Simulation summary

a-In-Ga-O (In:Ga = 1:1) containing an H_i defect, 180-atom model no. 1 / r2SCAN + transition-state theory (remark: a learned potential made the glass; not checked against measurements) / ratio of proton to deuteron diffusion coefficients at 100 °C: 1.3 / ratio of proton to deuteron diffusion coefficients at 200 °C: 1.3 / ratio of proton to deuteron diffusion coefficients at 300 °C: 1.3
interstitial H in amorphous InGaZnO4 of low density (4.75 g/cm³), 168-atom sample no. 2 / r2SCAN + transition-state theory (remark: a learned potential made the glass; not checked against measurements) / ratio of proton to deuteron diffusion coefficients at 100 °C: 3.6 / ratio of proton to deuteron diffusion coefficients at 200 °C: 2.8